DFT results

Within PBEsol, the (11-20) surface of RbNbCl6 (R-3) (4.7 Å film) is found to have an IP of 7.42 eV.